formula, symmetry, system, theory, remark, result
"SiO2 (amorphous, 4.1 surface OH per nm²)", -, "F atom (bonded to Si of the surface) of adsorbed atomic F, adsorption density 0.69 nm⁻²", r²SCAN on r²SCAN+rVV10 geometries, "one small patch, and a learned potential made the glass; the surface is metastable, as it has a lower form; a bond of the surface opens", "Bader charge of F (ground state) -0.85 e; Bader charge of F (with the core hole, counting its charge) -0.01 e; adsorbate's gain of Bader electrons with the core hole (which overstates the charge transfer) 0.16"
clean m-ZrO2(-111), -, "F atom (bonded to 2 Zr of the surface) of the adsorbed product of the step WF5* → WF4* + F* (earlier: WF6 dissociates at its bond to F), adsorption density 0.75 nm⁻²", r²SCAN on r²SCAN+rVV10 geometries, the product may have lower forms, "Bader charge of F (ground state) -0.76 e; Bader charge of F (with the core hole, counting its charge) -0.02 e; adsorbate's gain of Bader electrons with the core hole (which overstates the charge transfer) 0.19"
NbN, P-6m2, "F_i diffusion, highest TS for [001] diffusion, F coordination: 3 N + 6 Nb", r²SCAN, -, Bader charge of F -0.84 e; Bader volume of F 6.8 Å³
bixbyite Sc2O3, -, "complex of a F dopant on an O site and a Zr dopant on a Sc site, charge 0, on the Sc site with 6 O at 2.08 to 2.16 Å, atom: F with 3 Sc at 2.14 to 2.27 Å, 1 Zr at 2.64 Å and 4 O at 2.66 to 2.76 Å, part of the defect", r²SCAN, -, Bader charge of F (ground state) -0.84 e
bare InP(110), -, "F atom (bonded to In of the surface; one of 2 alike) of reacted SF6 (split into F3S (with no bond to the surface), 2 × F (on In) and F (on P)), coverage 0.68 per nm²", r²SCAN on r²SCAN+rVV10 geometries, other products may be lower, "Bader charge of F (ground state) -0.71 e; Bader charge of F (with the core hole, counting its charge) -0.02 e; adsorbate's gain of Bader electrons with the core hole (which overstates the charge transfer) 0.19"
clean α-Al2O3(0001) slab, -, "F atom (bonded to S; F-S 1.54 Å) of intact adsorbed SF4, adsorption density 0.73 nm⁻²", r²SCAN on r²SCAN+rVV10 geometries, "partly dissociated, with a bond stretched by over 18%; at best metastable, as a reacted form is lower; less sure, as electrons probably drifted into a level that the hole pulls down", "Bader charge of F (with the core hole, counting its charge) 0.02 e; adsorbate's gain of Bader electrons with the core hole (which overstates the charge transfer) 0.37"
fluorinated (001)-oriented m-HfO2 slab with 7.6 bridge-bonded F atoms per nm², -, "F atom (bonded to C; F-C 1.37 Å; one of 3 alike) of intact adsorbed hexafluoroacetylacetone (enol), adsorption density 0.95 nm⁻²", r²SCAN on r²SCAN+rVV10 geometries, "one of several forms of this termination; the surface is metastable, as it has a lower form; at best metastable, as a reacted form is lower", "Bader charge of F (ground state) -0.67 e; Bader charge of F (with the core hole, counting its charge) 0.05 e; adsorbate's gain of Bader electrons with the core hole (which overstates the charge transfer) 0.10; range of the initial-state F 1s shifts over the like atoms (highest less lowest) 0.07 eV"
bare Mo(110), -, "F atom (bonded to 3 Mo of the surface; one of 4 alike) of reacted SF4 (split into S (on Mo) and 4 × F (on Mo)), coverage 0.89 per nm²", r²SCAN on r²SCAN+rVV10 geometries, other products may be lower, "Bader charge of F (ground state) -0.74 e; Bader charge of F (with the core hole, counting its charge) -0.07 e; adsorbate's gain of Bader electrons with the core hole (which overstates the charge transfer) 0.38; range of the initial-state F 1s shifts over the like atoms (highest less lowest) 0.15 eV"
TiN(111)/orthorhombic Hf0.5Zr0.5O2/TiN(111) stack, -, added F atom (bonded to 1 Zr at 2.16 Å and 3 Ti at 2.20 to 2.24 Å; 1.1 Å outside the electrode's outer plane that the polarization points towards) at interstitial F (1.1 Å outside the electrode's outer plane that the polarization points towards) in a stack, r²SCAN, one small model of the interface; the stack's own moments are left out, Bader charge of F (ground state) -0.84 e
WC, P-6m2, "F_i diffusion, F kicks out C and occupies its site en route, highest-energy saddle for three-dimensional diffusion, (4 W + 3 C)-coordinated F, host C displaced off-site", r²SCAN, -, Bader charge of F -0.77 e; Bader volume of F 6.9 Å³
"fluorinated wurtzite ZnO(0001), with 5.6 bridging F per nm²", -, "surface F atom (bonded to Si of the adsorbate; 0.7 Å above the adsorbate-free surface's top heavy atom) beside reacted SiMe3Cl (split into C3H9FSi (with F from the slab, with no bond to the surface) and Cl (on Zn)), adsorption density 0.92 nm⁻²", r²SCAN on r²SCAN+rVV10 geometries, the slab has an unscreened polarization field; other products may be lower, "Bader charge of F (ground state) -0.87 e; Bader charge of F (with the core hole, counting its charge) -0.08 e"
bare hexagonal La2O3(0001), -, "F atom (bonded to 3 La of the surface) of reacted ClF3 (split into ClF (on La) and 2 × F (on La)), coverage 0.83 per nm²", r²SCAN on r²SCAN+rVV10 geometries, "other products may be lower; a little less sure, as it converged slowly", "Bader charge of F (with the core hole, counting its charge) -0.04 e; adsorbate's gain of Bader electrons with the core hole (which overstates the charge transfer) 0.21"
pristine aluminum (111) substrate, -, "F atom (bonded to Mo; F-Mo 1.86 Å; one of 2 alike) of intact adsorbed MoF6, adsorption density 0.91 nm⁻²", r²SCAN on r²SCAN+rVV10 geometries, "at best metastable, as a reacted form is lower", Bader charge of F (ground state) -0.61 e
Ir(111) surface with a 1/4 ML (2×2) oxygen overlayer in fcc hollow sites, -, "F atom (bonded to Ti, and to Ir of the surface; F-Ti 2.08 Å, F-surface Ir 2.06 Å) of intact adsorbed TiF4, adsorption density 0.98 nm⁻²", r²SCAN on r²SCAN+rVV10 geometries, "partly dissociated, with a bond stretched by over 18%; a bond of the surface opens", "Bader charge of F (ground state) -0.66 e; Bader charge of F (with the core hole, counting its charge) -0.02 e; adsorbate's gain of Bader electrons with the core hole (which overstates the charge transfer) 0.43"
one additional F atom incorporated in an amorphous Ta4N matrix, -, "in one cell, at the highest saddle of the easiest endless path, with nearby atoms Ta 2.15, Ta 2.17, Ta 2.23, Ta 2.30 Å away", r²SCAN, a learned potential made the glass, Bader charge of F -0.87 e; rough partial volume of F 9.3 Å³; largest displacement of a host atom (one of Ta) 0.53 Å